We ran Stillinger-Weber (force field) on ordered Cd0.5Hg0.25Zn0.25Se0.25S0.75 (Pmm2, orthorhombic) and found that its K0 is 67 GPa.